Simulation summary

crystal; space group; functional; average volume per atom [Å³/atom]
WFe₂Zn; Fm-3m, cubic; r²SCAN; 12.9